Calculated properties

With HISS, we obtain for BaPt2As2 in I4/mmm a computed E$_g$ of 0.00 eV.

Calculations on NaLiSeO4 in I-4 with SevenNet-0 (machine-learned potential) yield a volume of 15.6 Å3/atom.